{"formula": "Mo₄Ni₃Al₅B₄", "sg": "I-4m2, tetragonal", "xc": "r²SCAN", "ΔE_f [eV per atom]": -0.53}
{"formula": "Ru2VGa", "sg": "Fm-3m", "xc": "r²SCAN", "ΔE_f [eV per atom]": -0.55}